MgSi [P2_1/m, no. 11] | r2SCAN | electrons per atom (filled shells, Si 3p) 3.7 | band centre from the Fermi level (filled shells, Si 3p) -3.60 eV
Ga3Rh4Y [R-3m, no. 166] | r2SCAN | volume 15.1 Å³/atom
Ni6Co5V [Immm, no. 71] | r2SCAN | mean Bader charge (V) 1.12 e | mean Bader charge (Co) 0.08 e | mean Bader charge (Ni) -0.25 e
Mn2HfTiO6 [R3] | r²SCAN+U | energy above hull 36 meV/atom | density 6.31 g/cm³ | formation energy with spin-orbit coupling -2.947 eV/atom
C3H6NNaO4 [P2_1/c, no. 14] | r²SCAN+rVV10 | electrons per atom (filled shells, H 1s) 0.5 | band centre from the valence band top (filled shells, H 1s) -5.30 eV
UK2GeTe4 [P2/m, no. 10] | r²SCAN+rVV10 | largest spin moment within a sphere 2.15 μB
Ag2KPSe3S [Cm, no. 8] | r²SCAN+rVV10 | mean Bader basin volume (K) 20.3 Å³ | mean Bader basin volume (Ag) 23.0 Å³ | mean Bader basin volume (P) 13.7 Å³ | mean Bader basin volume (Se) 29.8 Å³ | mean Bader basin volume (S) 26.9 Å³
CoNi6Cu [P4/mmm] | r2SCAN | magnetisation 0.81 T | spin polarisation at Fermi level -64 %